Calculated properties

When Ta incorporated on the Lu sublattice in LuFe2 [Fd-3m] (12.5% Ta doping) is calculated with PBEsol, the a is 6.977 Å, the mean dopant-site bond length (CN = 16) is 2.886 Å and the ΔV_atom/V_atom is -1.357 %. When PdCd3 [Pm-3m] is calculated with PBEsol, the a is 4.168 Å.